Simulation summary

| compound | space group | functional | largest local spin moment inside an integration sphere [Bohr magnetons] | energy of the most stable non-altermagnetic spin configuration with respect to the most stable altermagnetic one [meV per magnetic atom] |
|---|---|---|---|---|
| Mn₂AsPO₇ | Cm, monoclinic | r²SCAN+U | 4.21 | -2.4 |
| barium ruthenium oxide BaRu₃O₉ | P2₁/m, monoclinic | DFT (r2SCAN) | 0.98 | -25 |